DFT results

Sn2Ge8Se5STe4 (Amm2, no. 38) | r2SCAN meta-GGA | volume: 25.6 Å³/atom
(11-20)-oriented Mg3TiRh4 surface (R-3m, no. 166), 10.9 Å thick film | BEEF-vdW | work function: 4.39 eV
CuTa2O6 (copper(II) tantalate) (P-1, no. 2), (100) surface, 10.9 Å thick film | DFT (PBEsol) (remark: not the ground state) | ionization energy: 5.64 eV
W4MoO12 (I4/mmm, no. 139), tantalum on the tungsten site (Ta_{W}), substitution level 1/8 | DFT (PBEsol) (remark: doubtful) | substitution energy: -2.48 eV
Pt6PbAl (P4/mmm, no. 123) | DFT-LDA | density of states within about 0.4 eV of the Fermi level: 0.496 states/eV per atom
(100)-oriented LaTiAlGe2 surface (I-4m2, no. 119), 10.2 Å thick film | HSE06 hybrid DFT (remark: doubtful: this k-mesh is coarse for a metal) | work function: 4.06 eV
Mo2Ru3Co3 (P-6m2, no. 187), manganese on the molybdenum site (Mn_{Mo}) (site 2 of 2), substitution level 1/6 | DFT (PBEsol) | density of states within about 0.4 eV of the Fermi level: 0.958 states/eV per atom
(010)-oriented V3C surface (Cmcm, no. 63), 12.6 Å thick film | optPBE-vdW | density of states within about 0.2 eV of the Fermi level: 0.866 states/eV per atom
Pt6Ni5Al (C2/m, no. 12) | PBEsol+SOC | density of states within about 0.4 eV of the Fermi level: 1.368 states/eV per atom
(010)-oriented ScTi2N2 surface (Immm, no. 71), 4.1 Å thick film | r2SCAN meta-GGA | work function: 2.83 eV
(110)-oriented MgZrZn2 surface (P4/mmm, no. 123), 6.5 Å thick film | MACE-MPA-0 (machine-learned potential) | surface energy: 1.11 J/m2
(11-20)-oriented Ca3La2 surface (R-3m, no. 166), 3.7 Å thick film | r2SCAN meta-GGA | surface energy: 0.70 J/m2
Au14CuGe (Amm2, no. 38), neutral missing gold atom (v_{Au}) (site 4 of 7), 32-site supercell, all Δμ = 0 relative to the elemental phases | PET-MAD-S 1.6 (machine-learned potential) (remark: doubtful: it relaxed to a cell whose proportions differ from the given one's by over 8%) | defect formation energy: 0.19 eV
Mn2Rh9Cu (P4/mmm, no. 123) | r2SCAN meta-GGA | lattice constant a: 3.785 Å | lattice constant c: 11.39 Å
Pb5CdS6 (C2/m, no. 12) | r2SCAN meta-GGA | hole mass (harmonic mean over directions): 0.486 m_e
(10-10)-oriented Zr6PdTe2 surface (P-62m, no. 189), 6.7 Å thick film | r2SCAN meta-GGA | work function: 3.67 eV
RuPtNi2Al4 (P4/mmm, no. 123), copper on the nickel site (Cu_{Ni}) (site 1 of 2), substitution level 1/8 | HSE06 hybrid DFT | density of states within about 0.4 eV of the Fermi level: 0.280 states/eV per atom
PtNi3Si5 (P3m1, no. 156) | r2SCAN meta-GGA | lattice constant a: 3.745 Å | lattice constant c: 9.890 Å
Ta2TiCr3P3 (Amm2, no. 38) | HSE06 hybrid DFT | volume: 12.8 Å³/atom
Ce2Br5 (P21/m, no. 11) | MS1 | largest spin moment on one atom: 1.206 μB
RuAl2 (I4/mmm) | PBEsol+DMFT | largest lasting moment of a d shell in the paramagnet: 0.042 μB | largest instantaneous moment of a d shell: 1.382 μB | mass enhancement of the quasiparticles: 1.091
stannite Cu2HgSiTe4 (I-42m, no. 121), antimony on the tellurium site (Sb_{Te}), substitution level 1/16 | DFT-LDA (remark: doubtful: it includes the strain energy of another functional's geometry) | substitution energy: 0.65 eV
HfCoAl2 (P4/mmm, no. 123), neutral missing cobalt atom (v_{Co}), cell size N_atoms = 32 | PBEsol+DMFT | largest lasting moment of a d shell in the paramagnet: 0.342 μB | largest instantaneous moment of a d shell: 1.364 μB
Cu3Sn (P63/mmc, no. 194) | r2SCAN meta-GGA | density of states within about 0.4 eV of the Fermi level: 0.254 states/eV per atom